Simulation summary

With DD-r2SCAN, we obtain for the N–Y complex (NO–YZr) in monoclinic zirconium(IV) oxide (P2₁/c, No. 14) (ground-state configuration in each charge state) (remark: the supercell may bias an open shell's anisotropy; not checked against measurements) a lowest principal value of the elastic dipole (positive if it expands the crystal) (charge +3, Fermi level at the valence band top) of 10.3 eV, a middle principal value of the elastic dipole (positive if it expands the crystal) (charge +3, Fermi level at the valence band top) of 12.7 eV and a highest principal value of the elastic dipole (positive if it expands the crystal) (charge +3, Fermi level at the valence band top) of 21.6 eV.
With r2SCAN meta-GGA, we obtain for an O atom (bonded to 2 In and 1 Zn; 3.13 Å from the defect) at interstitial H (charge -1; as H on metal; nearest metals In at 1.9 Å, In at 1.9 Å, Ga at 3.2 Å, Ga at 3.3 Å and Ga at 3.3 Å) in non-crystalline In–Ga–Zn oxide with [In]:[Ga]:[Zn] = 3:1:1 (remark: not checked against measurements; a learned potential made the glass; usually not the lowest form at this charge; without the cell's charged background, about 0.2 eV higher per unit of positive charge; with the core hole its sign may differ) an initial-state O 1s binding-energy shift (relative to its element's mean in the defect-free film) of -0.45 eV and an initial-state O 1s binding-energy shift (relative to the same atom without the defect) of -0.11 eV.